Task: estimate the GGA-PBEsol result for antisite disorder in Al2Ca (space group Fd-3m) (long-range order parameter 0.01, where 1 is ordered and 0 random) (remark: the lattice partly rebuilt itself on relaxing; a cell changed shape, which a film might not allow).
Answer: shortest distance from Ca to the nearest Ca 3.13 Å, shortest distance from Ca to the nearest Al 2.86 Å and shortest distance from Al to the nearest Al 2.53 Å